Calculated properties

GeHfPd (P-6m2, hexagonal) by PET-OMat-S (machine-learned potential) → elastic constant C44 60.65 GPa, Poisson's ratio (Hill average) 0.295, longitudinal speed of sound in a polycrystal 4.461 km/s, transverse speed of sound in a polycrystal 2.405 km/s, elastic Debye temperature 310.0 K
GeMo6Si (Pm-3, cubic) by TM → formation energy -0.32 eV/atom
CMoNNb (R3m, rhombohedral), on the lattice of NbZrCN by DFT-PBEsol (remark: without LO-TO splitting) → highest zone-center phonon 637 cm-1
Li2NaRbSe2 (P4mm, tetragonal) by DFT-PBEsol → shear modulus (Hill average) 11.97 GPa, Young's modulus (Hill average) 30.26 GPa, elastic constant C11 53.47 GPa, elastic constant C12 4.37 GPa, elastic constant C13 14.45 GPa
AlGaP2 (C2/m, monoclinic), at 2 GPa by r2SCAN+D3(BJ) (remark: doubtful) → mean electronic relative permittivity 10.26, long-wavelength refractive index (mean over directions) 3.204
Al4GaTi5 (P4/mmm, tetragonal) by DFT-PBEsol → resistivity at 300 K 19.7 μΩ cm
AlIn2 (I4/mcm, tetragonal) by rev-vdW-DF2 → calculated band gap 0.00 eV
M'-YTaO4 (P2/c), +2% biaxial strain in the (100) plane, other dimensions held by DFT-r2SCAN → static dielectric constant 18.4
TiMoCN (P31m) by AM05 → density of states within about 0.4 eV of the Fermi level 0.459 states/eV per atom
AsCo2Ni2P (Imma, orthorhombic) by DFT-PBEsol (remark: doubtful: the cell and its end members may not have kept one structure) → energy of mixing from CoNiP and CoNiAs in the P4/nmm structure 12.82 meV/atom
Mg2Hg5S7 (R3m) by SCAN0 → calculated smallest direct gap 1.749 eV
Ta8Co2SiGe (P422) by DFT-PBEsol → volume 15.6 Å³/atom
AsRbZn (P4/nmm, tetragonal) by PET-MAD-S 1.6 (machine-learned potential) → lowest optical phonon at the zone centre (negative if imaginary) 64.98 cm⁻¹
InRbSe (Cmcm, orthorhombic), -1% uniaxial strain along [010] by DFT-HSE06 → volume 33.8 Å³/atom
AsBaBe2P (I4mm, tetragonal) by DFT-HSE06 → calculated smallest direct gap 0.810 eV
CaMgO2 (Pmmn), +2.4% biaxial strain in the (001) plane by DFT-PBEsol → calculated band gap 3.92 eV